formula  symmetry  theory  result
Ba2InGaO5  #36  DFT (r2SCAN)  electron density-of-states effective mass 0.37 mₑ; Nc at room temperature 5.6e+18 cm⁻³; energy separation to the next conduction band 1.02 eV; hole effective mass mh* 5.3 mₑ; DOS effective mass m*_DOS (holes) 13 mₑ; valence-band effective DOS at room temperature 1.1e+21 cm⁻³
VNi2PdPt  #11  DFT (r2SCAN)  unscreened Drude plasma energy 2.92 eV; smallest principal value of unscreened ħω_p 2.22 eV; plasmonic figure of merit −ε′/ε″ at 633 nm 0.24; solar absorptivity of the opaque material 30 %; VLT (10 nm film) 10 %; hyperbolic bandwidth 0.00 eV
Bi2Se3  C2/m  r²SCAN+rVV10 shifted to the HSE06 gap  calculated energy difference ΔE (absorption onset minus band gap) 0.13 eV; photon energy hν at the 10 per micron onset of direct absorption 1.81 eV; coefficient of direct absorption for 589 nm light 17 per μm; theoretical maximum power conversion efficiency of a 0.5 μm thick solar cell from direct absorption 29.6 %
Ni5Ir4  I4/mmm  DFT (r2SCAN)  formation energy 0.1 eV per atom
Er5Sb3  #62  r²SCAN+rVV10  density of states at the Fermi energy including spin-orbit interaction 0.64 per eV per atom
Ca3PtIn3Ge2  #189  DFT (r2SCAN)  4s-projected electron count per Ge site in the occupied bands 1.5; occupied Ge 4s band center relative to the Fermi level -8.18 eV; 4p-projected electron count per Ge site in the occupied bands 3.6; occupied Ge 4p band center relative to the Fermi level -1.98 eV
RuRhPt  #107  DFT (r2SCAN)  Fermi-level density of states 0.86 per eV per atom
C26H38N4O8P2  P-1  hybrid DFT (HSE06)  calculated direct band gap 3.82 eV; calculated energy gap including spin-orbit interaction 3.75 eV